First-principles data

r²SCAN+rVV10 run on IrCo7 (Fm-3m) finished: density of states within about 0.2 eV of the Fermi level = 0.739 states/eV per atom, spin polarisation near the Fermi level = -55.38 %, largest spin moment on one atom = 1.987 μB
HSE12s run on Sr2RuAlO6 (Fm-3m), +1.5% biaxial strain in the (001) plane, other dimensions held (remark: not the ground state) finished: net magnetic moment = 0.30 μB per atom
MACE-MPA-0 (machine-learned potential) run on Ba2IrAgC (P4/mmm) finished: elastic constant C44 = 9.37 GPa, Poisson's ratio (Hill average) = 0.305
MACE-MPA-0 (machine-learned potential) run on ScAgSSe (Cm) (remark: without LO-TO splitting) finished: highest zone-center phonon frequency = 270 cm⁻¹
HSE06 run on Sr2CaSbBr2Cl (P4/mmm) finished: lowest optical phonon at the zone centre (negative if imaginary) = 34.82 cm⁻¹
PBEsol run on YFeOSe2 (C2/m) finished: density = 6.665 g/cm³, mean distance to the nearest neighbour = 2.217 Å, lattice constant a = 11.00 Å, lattice constant b = 3.715 Å, lattice constant c = 7.780 Å, β of the conventional cell = 92.68 °
PBEsol run on ZrPb (Cmcm) finished: lowest optical phonon at the zone centre (negative if imaginary) = 33.39 cm⁻¹
r²SCAN run on Au5Sn (C2/m) finished: formation energy = 0.00 eV per atom [measured: Au5Sn (ζ′, hcp, R32): formation enthalpy -34.8 kJ/mol]